Simulation summary

| Formula | Symmetry | Method | Result | experimental value |
|---|---|---|---|---|
| platinum | Fm-3m | LDA | intraband plasma frequency ω_p (isotropic average) 9.066 eV; directionally averaged resistivity–mean free path product 3.393 10⁻¹⁶ Ω m² | plasma energy = 5.1 eV |
| L10 CuPd | - | WC | intraband plasma frequency ω_p (isotropic average) 5.710 eV; intraband plasma frequency ω_p (E ∥ ab) 5.738 eV; Drude ħω_p (c-axis component) 5.651 eV; directionally averaged resistivity–mean free path product 9.283 10⁻¹⁶ Ω m²; in-plane ρλ product 9.174 10⁻¹⁶ Ω m²; bulk resistivity × MFP, c direction 9.509 10⁻¹⁶ Ω m² | - |